Crystal & Space group & System & Functional & Remark & Result \\
\hline
La$_2$SiGeO$_7$ & Cm, No. 8 & - & DFT (PBEsol) & - & V/N 15.1 Å^3/atom \\
HfZrCN & P21/m & - & MACE-MPA-0 (machine-learned potential) & without LO-TO splitting & highest optical phonon frequency at Γ 576 1/cm \\
YRh$_2$Si$_2$ & I4/mmm, No. 139 & at 4 GPa & revTPSS & - & mean density of states in a window of roughly ±0.2 eV centred on E$_F$ 0.395 states/eV per atom \\
NaLi$_2$F$_3$ & P2/m, No. 10 & - & DFT (PBEsol) & - & E$_{form}$ -2.83 eV/atom \\
Sn$_3$SiGe$_4$ & P3m1, No. 156 & -1.5% biaxial strain in the (11-20) plane & DFT (PBE) & - & V/N 27.4 Å^3/atom \\
NbCo2 & Fd-3m & on the lattice of MoCo2 & DFT (PBEsol) & - & total magnetic moment per atom 0.00 μB per atom \\
TaHfC$_2$ & P4/mmm, No. 123 & - & r2SCAN meta-GGA & - & calculated VBM–CBM gap 0.00 eV \\
Hf$_2$Ti$_3$N$_5$ & I4/mmm, No. 139 & - & DFT (PBE) & - & mean density of states in a window of roughly ±0.2 eV centred on E$_F$ 0.421 states/eV per atom \\